crystal; space group; method; bulk modulus K [GPa]
Mg2Y2Au2AgZn; P-4m2; DFT (PBEsol); 83
LaYPtCu; Amm2; PET-MAD-S 1.6 (machine-learned potential); 65
InGaSSe2; Cc; HSE12s; 26
ZrSSe; Pnma; r2SCAN meta-GGA; 78
ordered In0.25Ga0.75P0.25Sb0.75; P3m1; PET-OMat-S (machine-learned potential); 44
Y2Zn6Mg intermetallic; P-3m1; PET-MAD-S 1.6 (machine-learned potential); 66
lanthanum oxide LaO2; C2/m; DFT (PBEsol); 131
tantalum vanadium carbide Ta3VC2; Pm; DFT (PBEsol); 257
ordered MgS0.8Se0.2; R3m; SevenNet-l3i5 (machine-learned potential); 54
RbCsTe; P4/nmm; DFT (PBEsol); 11
ordered Al0.25Ga0.75Te0.25Se0.5S0.25; Pm; rVV10; 29
YLaPdCu intermetallic; F-43m; HSE06 hybrid DFT; 69